First-principles data

| crystal | theory | remark | ΔE$_{sub}$ of Ir relative to the most stable Ir state there [eV] | energy of the Ir–vacancy complex on Rh sites above the most stable Ir configuration there [eV] | E(Ir interstitial or interstitialcy) − E(most stable Ir state there) [eV] |
|---|---|---|---|---|---|
| iridium diffusion along the Σ5 (210)[001] symmetric tilt grain boundary in fcc rhodium | PBEsol | the same calculation in r2SCAN missed its lab check | 0.00 | 1.24 | 1.26 |